Calculated properties

A vacant oxygen site adjacent to gallium replacing germanium in rutile GeO₂ (P4₂/mnm) (charge 0, spin 1/2, about Cs symmetry, nucleus: Ge with 5 O at 1.79 to 1.85 Å, 3.63 Å from the atom with the most spin) was studied in PBEsol on HSE06 geometries (remark: this charge is never the stable one; the isotropic part lacks core polarization), where its a_iso(⁷³Ge) equals -31.9 MHz and its b(⁷³Ge) (hyperfine tensor with A∥ = a + 2b) equals -1.20 MHz.
Zinc replacing silicon in zinc-blende SiGe (F-43m) (an ordered alloy, charge -1, spin 1/2, about Cs symmetry, nucleus: Ge with 3 Si at 2.38 to 2.39 Å and 1 Zn at 2.50 Å, with the most spin) was studied in DD-PBE0 on HSE06 geometries (remark: probably depends on the cell's size; the isotropic part lacks core polarization), where its a_iso(⁷³Ge) equals -28.5 MHz and its b(⁷³Ge) (hyperfine tensor with A∥ = a + 2b) equals -10.1 MHz.
Within DD-PBE0 on HSE06 geometries, Al on Zr's site next to Ge on Zr's site in monoclinic ZrO2 (P21/c) (charge 0, spin 1/2, about C1 symmetry, nucleus: Ge with 4 O at 1.80 to 1.83 Å, part of the defect, 2.7 Å from the atom with the most spin) (remark: a lower, rearranged state exists; the isotropic part lacks core polarization) is found to have an a_iso(⁷³Ge) of 3.56 MHz and a b(⁷³Ge) (hyperfine tensor with A∥ = a + 2b) of 0.15 MHz.
A cobalt interstitial defect in Ge (at the measured lattice, charge +1, spin 1, about Td symmetry, nucleus: Ge with 4 Ge at 2.45 Å, 4.69 Å from the atom with the most spin, mean of 12 alike) was studied in PBEsol on HSE06 geometries (remark: the isotropic part lacks core polarization), where its a_iso(⁷³Ge) equals -1.89 MHz and its b(⁷³Ge) (hyperfine tensor with A∥ = a + 2b) equals -0.33 MHz.